[r2SCAN meta-GGA] Mg₂ZnSb₂ (space group P3m1, No. 156): volume = 25 Å³/atom